compound  system  functional  remark  result
amorphous SiO2 with 4.1 OH/nm²  band of the umbrella of CH3 bonded to O (2 modes per cell) at the reacting site after the step O-H* + O-Hf(OMe)3* → (O)2Hf(OMe)2* + MeOH (earlier: Hf(OMe)4 monomer binds at O-H and loses OMe as MeOH), 1.5 nm² supercell  PBEsol  such values missed their lab check in r2SCAN+rVV10; one small patch, and a learned potential made the glass; the product may have lower forms  harmonic wavenumber (intensity-weighted mean) 1407 cm-1
pristine W(110)  band of the bend of CH bonded to two C and W (mixed with the C-C stretch of CH bonded to two C and W; the highest in wavenumber of 7 such; 3 modes per cell) at the reacting site after the step aniline → NHPh* + H* (aniline dissociates at a bond to H), 1.1 nm² supercell  r2SCAN+rVV10  such values missed their lab check in r2SCAN+rVV10; the product may have lower forms  harmonic wavenumber (intensity-weighted mean) 1342 cm-1; harmonic wavenumber with D in place of H 1234 cm-1
clean Si(001)-2×1  band of the Ge-H stretch of GeH3 bonded to Si (the lower in wavenumber of 2 such; one mode per cell) at the reacting site after the step GeH4(g) → GeH3* + H* (at the two atoms of one dimer (bare Si and bare Sn)), 2.4 nm² cell  PBEsol  the product may have lower forms  harmonic wavenumber 2005 cm-1
amorphous InGaZnO4 with 6.9 OH/nm²  band of the symmetric C-H stretch of CH3 bonded to C (3 modes per cell) at the reacting site after the step O-H* + Si(OEt)4 → O-Si(OEt)3* + EtOH, 1.2 nm² supercell  PBEsol  such values missed their lab check in r2SCAN+rVV10; one small patch, and a learned potential made the glass; the product may have lower forms  harmonic wavenumber (intensity-weighted mean) 2939 cm-1